Simulation summary

Crystal	Symmetry	Case	Functional	Remark	Electron effective mass m* [m_e]
Cd3SeTe2	Cm	-	PBEsol	doubtful: the differences between the cells may be largely numerical noise or rounding	0.05
theta-alumina	C2/m	+1.6% biaxial strain in the (001) plane	PW91	-	0.37
zinc metasilicate (ZnSiO3)	Ibam	-	r2SCAN	-	0.47
WMoS2Se2	P-3m1	-1% uniaxial strain along [1-100]	r2SCAN+D3(BJ)	doubtful	0.67
ZrGe3Si2N8	C2	+3% biaxial strain in the (001) plane	PBEsol	-	0.31
Ge8SSe3Te4	Pm	+1.6% uniaxial strain along [010]	LDA	-	0.33
K3BiCl6	Fm-3m	-	PBEsol	-	0.65
Sb6SSe4Te4	-	freestanding sheet	LDA	-	0.10